{"compound": "short-circuited TiN(111)/Al0.67Sc0.33N(0001)/TiN(111) capacitor with a wurtzite film and Ti-terminated electrodes", "system": "8 cation planes thick, ordered alloy with zigzag chains of the rarer cation, rock-salt TiN strained to fit the film, single domain, with Al in place of the metal of the electrode's first plane at its top interface, polarized away from the top interface", "method": "PBEsol on r2SCAN+rVV10 geometries", "remark": "not checked against measurements; the electrode is strained by up to 5.6%; an interface reacted", "ΔSBH_n (top interface, relative to unmodified) [eV]": -0.20}
{"compound": "Mo(110)/w-Al0.67Sc0.33N(0001)/Mo(110) capacitor in short circuit", "system": "8 cation planes thick, ordered alloy with zigzag chains of the rarer cation, bcc Mo strained to fit the film, single domain, with Ti in place of the metal of the electrode's first plane at its top interface, polarized away from the top interface", "method": "LDA on r2SCAN+rVV10 geometries", "remark": "not checked against measurements", "ΔSBH_n (top interface, relative to unmodified) [eV]": -0.45}